Computed values

- rhombohedral Bi2Se3 [R-3m], Gd on Bi's site: DD-RSH-CAM shortest Gd–Se bond length, q = 0 2.88 angstrom, Gd displacement from the ideal lattice site, charge state 0 0.11 angstrom